First-principles data

r2SCAN+rVV10 gives the band of the symmetric Si-N stretch of NH bonded to two Si (mixed with the rock of CH3 bonded to Si; Si-C stretch of CH3 bonded to Si; one mode per cell) at the reacting site after the step N-H* + SiMe3(NMe2) → N-SiMe3* + HNMe2 on fully passivated Si(100)-2×1 with one NH₂ on each dimer atom along one side of the row and one H on each along the other (slab model with a cell area of 1.2 nm²) (remark: the product may have lower forms) a harm. freq. of 668 cm-1.
r2SCAN+rVV10 predicts that the band of the Si-N stretch of NH2 bonded to Si (mixed with the motion of the slab's own bonds; 4 modes per cell) at the reacting site before the step N-H* + HfCl4 → N-HfCl3* + HCl on β-Si₃N₄(0001) covered with NH₂ (6.0 nm⁻²) and NH (6.0 nm⁻²) (slab model with a cell area of 1.5 nm²) (remark: such values missed their lab check in r2SCAN+rVV10) has an intensity-weighted harmonic frequency ΣI_iω_i/ΣI_i of 836 cm-1 and a harmonic band position after H → D exchange of 793 cm-1.